r2SCAN+SOC gives BaPdP [P213] a density of states within about 0.4 eV of the Fermi level of 0.415 states/eV per atom.
WC gives Mg₃RuZn₈ [P3m1] a density of states within about 0.4 eV of the Fermi level of 0.248 states/eV per atom.
HSE06 gives the neutral point defect Oᵢ in BaSi₂Zn₂ [I4/mmm] (25-atom cell) a density of states within about 0.4 eV of the Fermi level of 0.183 states/eV per atom.
LDA predicts that the point defect Fe_{W} in S₄SnW [Cm] (1 in 6) has a density of states within about 0.4 eV of the Fermi level of 0.432 states/eV per atom, a spin polarisation near the Fermi level of -1.44 %, a net spin moment of the cell of 0.364 μB and a largest spin moment on one atom of 0.872 μB.
WC predicts that the point defect Te_{As} in AsCo₃O₈ [R3̄m] (1 in 4) has a density of states within about 0.4 eV of the Fermi level of 0.710 states/eV per atom, a spin polarisation near the Fermi level of -43.00 %, a net spin moment of the cell of 6.233 μB and a largest spin moment on one atom of 0.455 μB.
r2SCAN+SOC predicts that the neutral point defect V_{Ti} in TiW₆ [R3̄m] (28-atom cell) has a density of states within about 0.4 eV of the Fermi level of 0.522 states/eV per atom.
PBEsol predicts that the point defect Ga_{Zn} in AsFrZn [P6̄m2] (1 in 12) has a density of states within about 0.4 eV of the Fermi level of 0.235 states/eV per atom.
vdW-DF2 predicts that GaLuOY₆ [F4̄3m] has a density of states within about 0.4 eV of the Fermi level of 1.066 states/eV per atom.
HSE12s predicts that the neutral point defect Ag_{Ge} in Ag₃Ca₄Ge [R3̄m] (32-atom cell) has a density of states within about 0.4 eV of the Fermi level of 0.397 states/eV per atom.
r2SCAN predicts that Al₂NbW₁₂ [I4/m] has a density of states within about 0.4 eV of the Fermi level of 0.481 states/eV per atom and an energy of mixing from AlW4 and NbW4 in the I4/m structure of 18.33 meV/atom.
r2SCAN predicts that the point defect Pd_{As} in AsCu₃S₄ [P4̄3m] (1 in 4) has a density of states within about 0.4 eV of the Fermi level of 0.447 states/eV per atom.
PBEsol predicts that the neutral point defect V_{Mg} in Al₂CaMgZn₂ [P3̄m1] (36-atom cell) has a density of states within about 0.4 eV of the Fermi level of 0.423 states/eV per atom.
SOGGA predicts that the neutral point defect Hᵢ in GaO₄Zn₃ [I4̄2m] (32-atom cell) has a density of states within about 0.4 eV of the Fermi level of 0.094 states/eV per atom.
r2SCAN gives Au substituting for Rh in Mg3YRhNi7 [R3m] (1 in 4) a density of states within about 0.4 eV of the Fermi level of 0.874 states/eV per atom.
r2SCAN predicts that Re substituting for Nb in NbS [P3m1] (1 in 18) has a density of states within about 0.4 eV of the Fermi level of 0.573 states/eV per atom.
PBEsol predicts that the point defect Hf_{Nb} (14-fold site) in CGaNb₃ [Cmcm] (1 in 18) has a density of states within about 0.4 eV of the Fermi level of 0.459 states/eV per atom.
HISS predicts that the neutral point defect V_{Zn} (next to 2 Au, 8 Ni and 2 Zn) in AuNi₆Zn₅ [P2/m] (24-atom cell) has a density of states within about 0.4 eV of the Fermi level of 0.258 states/eV per atom.
r2SCAN predicts that S₁₀Ta₂W₃ [Cm] has a density of states within about 0.4 eV of the Fermi level of 0.302 states/eV per atom.
r2SCAN gives Mg substituting for Sc in BaSc2Pt2 [I4/mmm] (1 in 10) a density of states within about 0.4 eV of the Fermi level of 0.731 states/eV per atom.
LDA predicts that the neutral point defect Ga_{Y} in Ga₂YZn₆ [P4/mmm] (36-atom cell) has a density of states within about 0.4 eV of the Fermi level of 0.269 states/eV per atom.
r2SCAN predicts that the neutral point defect Sr_{Zn} (4-fold site) in Ge₄SnSr₂Zn₃ [P4̄m2] (30-atom cell) has a density of states within about 0.4 eV of the Fermi level of 0.250 states/eV per atom.
rVV10 predicts that the point defect Sn_{Sb} (site 1 of 3) in hexagonal Sb₂Te [P3̄m1] (1 in 24) has a density of states within about 0.4 eV of the Fermi level of 0.215 states/eV per atom.
rev-vdW-DF2 gives the point defect I_{Te} (site 2 of 3) in Pt₄S₂Se₃Te₃ [Pm] (8.33% I) a density of states within about 0.4 eV of the Fermi level of 0.318 states/eV per atom.
HSE06 gives the point defect Ti_{Sc} (10-fold site) in FeSc₃Si₃ [C2/m] (1 in 18) a density of states within about 0.4 eV of the Fermi level of 0.403 states/eV per atom.
r2SCAN gives Sc substituting for Lu in LuCuIn [P31m] (1 in 9) a density of states within about 0.4 eV of the Fermi level of 0.369 states/eV per atom.
HSE06 predicts that Ca6Mg5Al [Immm] has a density of states within about 0.4 eV of the Fermi level of 0.596 states/eV per atom.
GAM predicts that Cd substituting for Sn in MgSc2Sn [P4/mmm] (1 in 8) has a density of states within about 0.4 eV of the Fermi level of 0.971 states/eV per atom.
r2SCAN+D3(BJ) gives a neutral Ag vacancy in AgZn7Ga4 [P-3m1] (48-atom cell) a density of states within about 0.4 eV of the Fermi level of 0.296 states/eV per atom.
WC gives Co₂Ga₃V [P4/mmm] a density of states within about 0.4 eV of the Fermi level of 0.668 states/eV per atom.
r2SCAN predicts that Al₁₂Nb₃Ti [Im3̄m] has a density of states within about 0.4 eV of the Fermi level of 0.503 states/eV per atom and an energy of mixing from TiAl3 and NbAl3 in the Pm-3m structure of 0.111 meV/atom.
r2SCAN gives the neutral point defect Y_{Te} in AsTeY [P4/nmm] (48-atom cell) (remark: doubtful: the cells may differ in a second way, such as a distortion that only some of them made, so their differences needn't come from the stated change) a density of states within about 0.4 eV of the Fermi level of 0.199 states/eV per atom.
r2SCAN gives Ag substituting for Ni in L10 NiPt [P4/mmm] (1 in 16) a density of states within about 0.4 eV of the Fermi level of 1.001 states/eV per atom, a spin polarisation near the Fermi level of -59.34 %, a net spin moment of the cell of 19.89 μB and a largest spin moment on one atom of 1.027 μB.